Computed values

1. hexagonal NiPdTe3 (space group P63mc): r2SCAN+rVV10 net moment 0.0 μB per atom
2. tetragonal Cu17AlP9 (space group I-4m2): r²SCAN net moment 0.0 μB per atom
3. tetragonal ordered Nd2Te0.5Se2.5 (space group I-4): r2SCAN+rVV10 (remark: 4f moments left out) net moment 0.0 μB per atom
4. tetragonal MnN (space group P-4m2): r²SCAN (remark: the magnetic order is undecided) net moment 0.0 μB per atom
5. Rb2RuBr6 (space group Fm-3m): r2SCAN+rVV10 net moment 0.0 μB per atom
6. monoclinic CsY3Ga2Te4 (space group P2/m): r2SCAN+rVV10 net moment 0.0 μB per atom
7. trigonal Ni2VRe2SbO14 (space group P3): r2SCAN+U+rVV10 (remark: the magnetic order is undecided) net moment 0.0 μB per atom
8. CdZn2Cl5 (space group C2/m): r2SCAN+rVV10 net moment 0.0 μB per atom
9. MgZrNi3ZnSb3 (space group Cm): r2SCAN+rVV10 net moment 0.0 μB per atom
10. Te3S2O15 (space group P-1): r2SCAN+D4 net moment 0.0 μB per atom
11. InGaTe2 (space group R3m): r²SCAN net moment 0.0 μB per atom
12. cubic Ti3Cu2O (space group P4132): r²SCAN (remark: the magnetic order is undecided) net moment 0.0 μB per atom
13. Na2HfGeO5 (space group Cmc21): r2SCAN+rVV10 net moment 0.0 μB per atom
14. hexagonal Sc2AlN (space group P63/mmc): r²SCAN net moment 0.0 μB per atom
15. tetragonal CsAuO (space group I4/mmm): r²SCAN net moment 0.0 μB per atom
16. tetragonal BaAc7Sb5Te2Se (space group P4/mmm): r2SCAN+rVV10 net moment 0.0 μB per atom